Sc2CuAl9 in No. 123 was studied in r²SCAN, where its nearest neighbours (Al–Al) equals 2.73 Å, its nearest neighbours (Cu–Al) equals 2.73 Å and its nearest neighbours (Sc–Al) equals 2.85 Å.